- MgPt3O8 (space group R-3m), neutral Pt-on-Mg antisite, 48-atom cell, from the pure elements: r2SCAN+D3(BJ) (remark: doubtful) formation energy E_f 3.44 eV
- YNiP (space group P63/mmc), neutral antisite Ni on the Y sublattice (site 1 of 2), 36-atom supercell, referenced to the pure elements: MACE-MPA-0 (machine-learned potential) formation energy E_f 3.83 eV
- BaSe3 (space group Pc), neutral Se vacancy (site 1 of 3), 32-atom supercell, Se-rich conditions: DFT-HSE06 (remark: doubtful: it includes the strain energy of another functional's geometry) formation energy E_f 0.35 eV
- SrCaCuGe2Si (space group Fmmm), neutral Sr vacancy, 24-atom cell, from the pure elements: DFT-PBEsol formation energy E_f 3.44 eV
- In7GaAs5Sb3 (space group Pm), neutral As vacancy (site 5 of 5), 32-atom cell, from the pure elements: r2SCAN+SOC (remark: doubtful: it includes the strain energy of another functional's geometry) formation energy E_f 2.62 eV
- Ta3Si2 (space group P4/mbm), neutral Ta-on-Si antisite, 30-atom cell, Si-rich: DFT (LDA) (remark: doubtful: it includes the strain energy of another functional's geometry) formation energy E_f 4.33 eV
- Fr2PtH4 (space group I4/mmm), neutral H vacancy, 28-atom supercell, referenced to the pure elements: r2SCAN+rVV10 formation energy E_f 1.46 eV
- Rh4PtAl5 (space group P4/mmm), neutral Al vacancy (site 3 of 3), 40-atom supercell, referenced to the pure elements: MACE-MPA-0 (machine-learned potential) formation energy E_f 2.53 eV
- Pd12NiSn3 (space group P4/mmm), neutral N interstitial, 32-atom supercell, referenced to the pure elements: DFT-PBEsol formation energy E_f 0.67 eV
- Ti2NbAl9 (space group Immm), neutral Ti vacancy, 36-atom supercell, referenced to the pure elements: DFT-HSE06 (remark: doubtful: it includes the strain energy of another functional's geometry) formation energy E_f 2.60 eV
- ordered PtS0.8Se1.2 (space group P-3m1), neutral Pt vacancy (site 3 of 3), 60-atom supercell, referenced to the pure elements: PET-MAD-S 1.6 (machine-learned potential) (remark: doubtful: it includes the strain energy of another functional's geometry) formation energy E_f 4.57 eV
- Pb2Sn3HgS6 (space group P1), neutral Sn vacancy (site 1 of 3), 36-atom supercell, referenced to the pure elements: vdW-DF-cx (remark: doubtful: it includes the strain energy of another functional's geometry) formation energy E_f 1.33 eV
- Sc2Pd2Pb (space group P4/mbm), neutral N interstitial, 30-atom supercell, referenced to the pure elements: DFT-r2SCAN (remark: doubtful) formation energy E_f -0.79 eV
- Zn2Cr3GaSe8 (space group R-3m), neutral Se vacancy (next to 2 Cr, 1 Ga and 1 Zn), 28-atom supercell, referenced to the pure elements: DFT-r2SCAN (remark: not the ground state) formation energy E_f 3.00 eV
- Zr3S2Se4, neutral Se vacancy (site 2 of 2) in a sheet, 27-atom supercell, referenced to the pure elements: DFT-r2SCAN (remark: doubtful) formation energy E_f 3.18 eV
- Ga6Al2P5Sb3 (space group R3m), neutral antisite P on the Al sublattice (site 2 of 2), 48-atom supercell, referenced to the pure elements: DFT-r2SCAN formation energy E_f 2.10 eV
- SrMg4AgZn2 (space group R-3m), neutral native Zn interstitial, 32-atom supercell, referenced to the pure elements: DFT-PBEsol formation energy E_f -0.50 eV
- NbVW2 (space group F-43m), neutral antisite Nb on the W sublattice (next to 4 V and 4 W), 32-atom supercell, referenced to the pure elements: DFT-r2SCAN formation energy E_f 0.32 eV
- BeH2 (space group I-42d), neutral Be vacancy, 48-atom supercell, Be-rich conditions: DFT-PBEsol formation energy E_f 2.12 eV
- ZrSn4S2Se8 (space group P3m1), neutral antisite Se on the Sn sublattice (site 1 of 4), 45-atom supercell, referenced to the pure elements: MACE-MPA-0+D3(BJ) (machine-learned potential) formation energy E_f 1.86 eV
- La2CoGe2 (space group C2/m), neutral La vacancy (11-fold site), 30-atom supercell, referenced to the pure elements: DFT-HSE06 (remark: doubtful: it includes the strain energy of another functional's geometry) formation energy E_f 4.76 eV
- Ca2CoNi3P4 (space group P-4m2), neutral Co vacancy, 40-atom supercell, referenced to the pure elements: DFT-HSE06 (remark: doubtful: it includes the strain energy of another functional's geometry) formation energy E_f 1.27 eV
- GaAlS3 (space group P1), neutral native Al interstitial, 30-atom supercell, referenced to the pure elements: DFT-PBEsol formation energy E_f 0.73 eV
- Ni3InSnSe2 (space group R-3m), neutral antisite Sn on the Ni sublattice, 28-atom supercell, referenced to the pure elements: DFT-PBEsol formation energy E_f 2.39 eV